Computed values

## güggenite (Cu2MgO3)
r²SCAN+U+rVV10, with HSE06's ε∞ results
static relative permittivity: 11.0

## Ta2Si2P5 (No. 160)
r²SCAN+rVV10 results
bulk modulus B: 61 GPa